{"formula": "GaN", "sg": "P63mc", "case": "Na on Ga's site at the threading edge (a-type) dislocation, Burgers vector 1/3⟨11-20⟩, line along [0001], glide plane (1-100), core structure: 8 ring, one defect per 10.4 Å of line", "xc": "HSE06 on r2SCAN geometries", "remark": "the same calculation in r2SCAN missed its lab check in Si; the clean core has a lower form, which was corrected for; the core shifts or is rebuilt, so it depends on the defects' spacing", "binding energy to the dislocation (positive if they attract, Fermi level 0.65 eV above the valence band) [eV]": 3.43, "binding energy to the dislocation (positive if they attract, Fermi level 2.84 eV above the valence band) [eV]": 2.29}
{"formula": "α-aluminum(III) oxide", "case": "defect pair of gallium incorporated on the aluminum sublattice and the oxygen vacancy, q = -2", "xc": "r2SCAN", "remark": "such values missed their lab check, which had only other elements", "initial-state Al 2p binding-energy shift from the perfect crystal (one atom 3.9 Å from the defect's centre) [eV]": -1.21}
{"formula": "polar Pca2₁ phase of HfO2 with 6.25 cat.% Sc and 3.12 cat.% W", "case": "mechanically free, single SQS configuration Hf29Sc2WO64, uniform polarization flip, spacer layers turn polar and polar layers turn into spacers", "xc": "r2SCAN+rVV10", "remark": "this method missed its lab check; another path to the same state is lower; real films switch at far lower fields", "intrinsic coercive field from the path's steepest slope (forward) [MV/cm]": 14.5, "intrinsic coercive field from the path's steepest slope (backward) [MV/cm]": 14.9}
{"formula": "ordered Hf0.5Zr0.5O2", "sg": "Pc", "case": "defect pair of carbon incorporated on the oxygen sublattice and magnesium incorporated on the hafnium sublattice, polar orthorhombic phase, Hf and Zr in alternate (001) planes, charge -1, spin 1/2, on the O site with 2 Hf and 1 Zr at a mean 2.11 Å, about C1 symmetry, nucleus: O with 1 C at 1.40 Å, 1 Mg at 2.01 Å and 1 Zr at 2.14 Å, 1.4 Å from the atom with the most spin", "xc": "HSE06", "principal ¹⁷O hyperfine value (smallest in size) [MHz]": 4.11, "principal ¹⁷O hyperfine value (middle in size) [MHz]": 6.38, "principal ¹⁷O hyperfine value (largest in size) [MHz]": -56.3, "core-polarization part of the isotropic ¹⁷O hyperfine coupling [MHz]": 16.2}
{"formula": "m-hafnium(IV) oxide", "case": "defect pair of tungsten incorporated on the hafnium sublattice and the hafnium vacancy, total magnetic moment 2 μB for q = +2 and 1 μB for q = +1", "xc": "DD-r2SCAN", "remark": "the same atoms are lower as another defect; the pair isn't bound at some charges", "transition level above valence band (+2/+1) [eV]": 1.42, "transition level below conduction band (+2/+1) [eV]": 5.16}
{"formula": "unmodified RuAl (110) surface", "case": "ordered monolayer of the thiol C4H10S (R-SH → RS* + ½ H2, R = butyl), 5.32 × 10¹⁴ molecules/cm², 2 per cell", "xc": "optB88-vdW on rev-vdW-DF2 geometries", "remark": "not checked against measurements; r2SCAN+rVV10's magnetism here may be an artefact", "reaction energy per molecule (from the uncoated surface and the gas, negative if favourable) [eV]": -2.32}
{"formula": "atomic N adsorbed on fluorinated hexagonal La2O3(0001), with 15.0 F per nm²", "case": "coverage of 0.83 nm⁻²", "xc": "r2SCAN+rVV10", "remark": "one of several forms of this termination; the surface is metastable, as it has a lower form; a bond of the surface opens", "net Bader charge on the adsorbate [e]": -0.57, "vacuum level shift on adsorption [eV]": -0.03, "magnitude of the adsorbate's Hirshfeld spin moment [μB]": 0.54}
{"formula": "a single Ta adatom on Rh(100)", "xc": "transition-state theory on PBEsol with r2SCAN+rVV10's prefactor", "remark": "the same calculation in r2SCAN+rVV10 missed its lab check on barriers; the adatom is metastable, as it's lower once it enters or rearranges the surface", "rate per path of hopping in the easiest direction (25 °C) [s⁻¹]": 2e-11, "rate per path of hopping in the easiest direction (100 °C) [s⁻¹]": 8.4e-07, "rate per path of hopping in the easiest direction (250 °C) [s⁻¹]": 0.15, "rate per path of hopping in the easiest direction (400 °C) [s⁻¹]": 130}
{"formula": "β-phase Si3N4(0001) with mixed surface termination, 6.0 NH2 plus 6.0 NH per nm²", "case": "etch step (*N)2(*NH)SiF + HF(g) + H2O(g) → (*N)(*NH)SiF2 + *NH + H2O(g) (HF breaking the Si-N back bond (to *N), with H2O as the proton's relay), cell area 1.50 nm²", "xc": "rev-vdW-DF2//r2SCAN+rVV10", "remark": "r2SCAN+rVV10 missed its lab check on barriers; a barrierless path may exist; a better way to the gas may need less; a higher saddle may lie on the way; the saddle covers only a later part of the step", "overall barrier (largest rise from any state to a later one, desorption included) [eV]": 1.53}
{"formula": "diamond cubic Si", "sg": "Fd-3m", "case": "Bi on Si's site next to C on Si's site, charge 0, spin 1/2, about C3v symmetry, nucleus: Si with 4 Si at 2.33 to 2.36 Å, 6.46 Å from the atom with the most spin, mean of 3 alike", "xc": "PBEsol on HSE06 geometries", "remark": "the isotropic part lacks core polarization", "isotropic ²⁹Si hyperfine coupling a [MHz]": -1.54, "axial ²⁹Si hyperfine coupling b (A∥ = a + 2b) [MHz]": -0.57}
{"formula": "tantalum(III) nitride", "sg": "P-6m2", "case": "isolated [0001] wire in vacuum, 1.34 nm in diameter,, 38 atoms/cell, cell formula Ta19N19", "xc": "r2SCAN", "remark": "this method missed its lab check on elements' work functions; magnetic here, unlike the bulk, perhaps spuriously", "work function [eV]": 4.65}
{"formula": "S-doped GaAlAs2 (P-4m2, 1.4×10²¹ cm⁻³, 6.25% of As sites substituted)", "case": "ordered alloy, neutral dopants in a periodic supercell, undoped r2SCAN lattice parameters, without SOC", "xc": "LAK on r2SCAN geometries", "remark": "the same calculation in HSE06 missed its lab check", "rise of the absorption edge (undoped host with as many electrons in rigid bands) [eV]": 0.372, "optical effective mass (undoped host with as many electrons in rigid bands) [m_e]": 0.386, "unscreened plasma energy (undoped host with as many electrons in rigid bands) [eV]": 2.21}
{"formula": "P/Ru(10-10) (single adatom)", "xc": "RPBE", "remark": "the same calculation in r2SCAN+rVV10 missed its lab check on barriers; the slab's magnetism may be an artefact", "hopping diffusion barrier in the easiest direction [eV]": 0.628, "hopping diffusion barrier in the second easiest direction [eV]": 1.044}
{"formula": "gaseous GeMe3(NEtMe)", "case": "name: (ethylmethylamino)trimethylgermane", "xc": "G0W0@ωB97X-D3(BJ)//ωB97X-D3(BJ)", "remark": "not checked against measurements", "binding energy of occupied level 14 (counted from the highest, with levels of like energy grouped) [eV]": 21.5, "binding energy of occupied level 15 (counted from the highest, with levels of like energy grouped) [eV]": 22.0, "binding energy of occupied level 16 (counted from the highest, with levels of like energy grouped) [eV]": 22.8, "binding energy of occupied level 17 (counted from the highest, with levels of like energy grouped) [eV]": 23.7, "binding energy of occupied level 18 (counted from the highest, with levels of like energy grouped) [eV]": 27.2}
{"formula": "elementary step H2O2* → OOH* + H* on CO-covered Mo(110) with 12.5 preadsorbed CO per nm²", "case": "A = 1.12 nm²", "xc": "harmonic transition-state theory on r2SCAN+rVV10//rev-vdW-DF2", "remark": "the same calculation in rev-vdW-DF2 missed its lab check on clean surfaces' barriers; the barrier may be far too high, as the path may not begin at the reactant's lowest pose; only an estimate, as no saddle converged; may be too fast, as any rise to the separated fragments isn't counted; a reactant or product has no intact minimum", "log10 of the forward rate constant in s⁻¹ (200 °C)": 7.8, "log10 of the forward rate constant in s⁻¹ (300 °C)": 8.8, "log10 of the forward rate constant in s⁻¹ (400 °C)": 9.5}
{"formula": "one In_Ti substitutional defect at 0.2 Å depth under the TiN(100) surface", "case": "In moves off-site on relaxation", "xc": "RPBE on rescaled rev-vdW-DF2 geometries", "remark": "the same calculation in rev-vdW-DF2 missed its lab check on pure metals; run without spin, though it may be magnetic", "substitution energy (In taken from gaseous InH3 minus 3/2 H2, Ti returned to solid Ti) [eV]": 1.38, "segregation energy (from the like site 4.2 Å deep, negative if this site is favored) [eV]": -2.90}
{"formula": "freestanding (011)-oriented ZrO2 thin film 8 cation layers thick, cut from the ferroelectric orthorhombic Pca2_1 phase", "case": "polar along c, each face carrying 1 NH in place of 1 O per 38 Å²", "xc": "r2SCAN+rVV10", "remark": "not checked against measurements; it may have no barrier to the lower form; sensitive to the arrangement of H; only metastable", "vacuum level at the polarization's positive face minus that at its negative face [eV]": -1.07}
{"formula": "zinc blende gallium monoarsenide", "sg": "F-43m", "case": "defect pair of boron incorporated on the gallium sublattice and the arsenic vacancy, charge +3, atom: Ga with 3 As at 2.39 Å, 3.0 Å from the defect", "xc": "r2SCAN", "Bader charge of Ga (ground state) [e]": 0.62, "change in the Bader charge of Ga (from the perfect crystal) [e]": -0.05}
{"formula": "amorphous In-Ga oxide (In:Ga = 2:1)", "case": "O atom (bonded to 3 In; 2.85 Å from the defect) at an O vacancy (charge 0; the missing O was bonded to 2 In and 2 Ga; nearest metals In at 1.8 Å, Ga at 1.8 Å, In at 2.1 Å, Ga at 2.3 Å and Ga at 3.7 Å)", "xc": "r2SCAN", "remark": "such values missed their lab check; a learned potential made the glass", "quadrupole coupling C_Q of ¹⁷O [MHz]": 4.98, "field-gradient asymmetry η": 0.14}
{"formula": "amorphous ternary oxide containing indium and zinc in a mole ratio of 1 to 3", "case": "In atom (bonded to 6 O at 2.13 to 2.36 Å), pristine, quenched model 7", "xc": "LAK on r2SCAN geometries", "remark": "such values missed their lab check, which had only other elements; a learned potential made the glass", "quadrupole coupling C_Q of ¹¹⁵In [MHz]": -103}
{"formula": "diamond (carbon)", "case": "defect pair of a substitutional arsenic atom and a substitutional beryllium atom, charge-state-specific ground-state geometry", "xc": "HSE06", "change in formation energy at a hydrostatic volume change of -1.5% (charge 0) [meV]": 563, "change in formation energy at a hydrostatic volume change of +1.5% (charge 0) [meV]": -554, "change in formation energy at -2% biaxial strain in the (001) plane in the most favourable orientation (charge 0) [meV]": 1297, "change in formation energy at +2% biaxial strain in the (001) plane in the most favourable orientation (charge 0) [meV]": -1322, "change in formation energy at -1% strain under uniaxial stress along [110] in the most favourable orientation (charge 0) [meV]": 244, "change in formation energy at +1% strain under uniaxial stress along [110] in the most favourable orientation (charge 0) [meV]": -396}
{"formula": "amorphous phase of La2Si2O7", "case": "reaction La-O + CH3OH → La-OCH3 + H-O of one molecule with one La-O bond, one site selected for a low-lying transition state and product, d(La–O) = 2.16 Å, ∠La–O–La = 127° and 138° involving this bond, attacked La with 6 O neighbors, leaving O with 3 La", "xc": "rev-vdW-DF2 on r2SCAN+rVV10 geometries", "remark": "barely checked against measurements; a learned potential made the glass; other bonds change too; probably about 0.2 eV too low, to judge by coupled cluster on molecules; the search is unsure in glasses with a metal; the attacked bond doesn't fully break", "transition-state energy (relative to the free gas and the empty glass) [eV]": -0.14}
{"formula": "reaction RhCl(CO)2* → Rh(CO)2* + Cl* on Si-terminated MnP-type RhSi(011) (axes b < a < c) precovered with 3.8 N(CH3)2 per nm²", "case": "A = 1.58 nm²", "xc": "harmonic transition-state theory on RPBE//rev-vdW-DF2", "remark": "the saddle has no imaginary mode on a rigid slab; may be too fast, as any rise to the separated fragments isn't counted", "log10 of the forward rate constant in s⁻¹ (200 °C)": 11.0, "log10 of the forward rate constant in s⁻¹ (300 °C)": 11.4, "log10 of the forward rate constant in s⁻¹ (400 °C)": 11.6, "log10 of the reaction probability per collision from the gas (300 °C, if the layer doesn't block it)": -1.0}
{"formula": "TS for inward diffusion of H at Ti(0001)", "case": "H coverage 1.9 atoms/nm², between the most stable surface site and the most stable subsurface site up to 2.15 Å deep", "xc": "rev-vdW-DF2", "remark": "magnetic, but relaxed without spin", "largest displacement of a host atom [Å]": 0.40, "strain energy of the host lattice [eV]": 0.29}